ωB97M-V/SMD//B3LYP-D4 with no outer waters predicts that [Au(C₃H₃O₄)(OH)]⁻ dissolved in water (linear, singlet, ligand bound by 1 carboxyl O, protonated at carboxyl O; ligand, in any protonation state: malonate) has an intrinsic atomic orbital charge on Au of 0.47 e, an intrinsic atomic orbital charge on the malonate ligand of -0.78 e, an intrinsic atomic orbital charge on the hydroxide ligand of -0.69 e and an intrinsic atomic orbital charge on the most positive H of 0.395 e. ωB97M-V/SMD//B3LYP-D4 with no outer waters gives the [Au(NH₃)₃(OH)]2+ cation in aqueous media (square planar, singlet) an intrinsic atomic orbital charge on Au of 1.41 e, a mean intrinsic atomic orbital charge per ammonia ligand of 0.37 e, an intrinsic atomic orbital charge on the hydroxide ligand of -0.51 e and an intrinsic atomic orbital charge on the most positive H of 0.403 e. ωB97M-V/SMD//B3LYP-D4 with no outer waters gives [Au(CH₂N₅)(H₂O)] in water (linear, singlet, ligand bound by 1 ring N; ligand, in any protonation state: 5-aminotetrazolate) an intrinsic atomic orbital charge on Au of 0.52 e, an intrinsic atomic orbital charge on the 5-aminotetrazolate ligand of -0.70 e, an intrinsic atomic orbital charge on the water ligand of 0.18 e and an intrinsic atomic orbital charge on the most positive H of 0.453 e. ωB97M-V/SMD//B3LYP-D4 with no outer waters predicts that aqueous [Au(S2O3)2]³⁻ (linear, singlet, ligand bound by 2 S; ligand, in any protonation state: thiosulfate) has an intrinsic atomic orbital charge on Au of 0.30 e and a mean intrinsic atomic orbital charge per S2O3 ligand of -1.65 e.